{"formula": "H-Ge(111) surface with each top Ge atom singly terminated", "case": "etch step (*Ge)GeH3 → *GeH + GeH2(g) (GeH2 leaving), lateral cell size: 1.25 nm²", "xc": "RPBE//r²SCAN+rVV10", "remark": "r2SCAN+rVV10 missed its lab check on desorption", "ΔE for the reaction giving separated products [eV]": 1.79}
{"formula": "SiH3CH3* → SiH2CH3* + H* elementary reaction on Si-terminated PtSi ((011) facet, axes b < a < c) with an Si precoverage of 15.8 per nm²", "case": "periodic surface cell of 1.58 square nanometres", "xc": "rev-vdW-DF2", "remark": "not checked against measurements; the surface itself rearranges; the layer rearranges into a lower form than its reference; an adsorbed state may be short-lived; the search may have missed a lower arrangement of the layer", "reaction energy at infinite separation of the adsorbed species [eV]": -1.26}
{"formula": "elementary step CHCHCCHCHCHC* + * → CCHCHCHC* + C2H2* on Rh(100)", "xc": "optB88-vdW//rev-vdW-DF2", "remark": "not checked against measurements", "reaction energy at infinite separation of the adsorbed species [eV]": -0.13}
{"formula": "OH-terminated α-cristobalite SiO2(101) with 4.9 OH nm⁻² as single silanols", "case": "reaction O-AlMe2* + Me2NNH2 → O-AlMe(NHNMe2)* + CH4 (co-reactant's ligand exchange; following O-H* + AlMe3 → O-AlMe2* + CH4; the grafted Al is bonded to one O and one OH of the surface), computational cell spanning 1.63 nm^2", "xc": "RPBE//r²SCAN+rVV10", "remark": "not checked against measurements", "E(separated products) − E(separated reactants) at the best site found [eV]": -0.54, "net energy change for adsorption plus surface reaction, starting from separated reactants and excluding product desorption [eV]": -0.33}